Computed values

With r2SCAN+rVV10, we obtain for Ge-doped m-Hf0.5Zr0.5O2 (P21/c), 6.25 cat% Ge (in-plane cell vectors of the polar phase's (111) plane scaled by -1% biaxial strain, own orientation of lowest energy, one special quasi-random Hf15Zr15Ge2O64 cell) (remark: the monoclinic phase is strongly distorted) a volume per cation site of 34.62 Å³ and a mean in-plane stress (positive if tensile) of 0.9 GPa.
With r2SCAN+rVV10, we obtain for vacancy-compensated Sc-doped Pca2₁ ZrO2, Sc on 6.25% of cation sites and vacancies on 1.56% of O sites (biaxially strained (+1%) (001) film, single Zr30Sc2O63 SQS, coherent polarization reversal by exchange of the polar and nonpolar spacer layers) a volume per cation site (at the transition state) of 34.39 Å³ and a computed band gap (at the transition state) of 4.2 eV.
With r2SCAN+rVV10, we obtain for Sc-doped GaN in the planar-constrained layered hexagonal phase (41.7% cation substitution, dopants sequentially filling neighboring (0001) planes) (fully relaxed Ga28Sc20N48 supercell) a volume per cation site of 23.78 Å³ and a c/a ratio of 1.251.
With r2SCAN+rVV10, we obtain for vacancy-compensated Ga-doped Pca2₁ Hf0.5Zr0.5O2, Ga on 6.25% of cation sites and vacancies on 1.56% of O sites (biaxially strained (+1%) (001) film, single Hf15Zr15Ga2O63 SQS, coherent polarization reversal by exchange of the polar and nonpolar spacer layers) a volume per cation site (at the transition state) of 34.03 Å³ and a computed band gap (at the transition state) of 4.0 eV.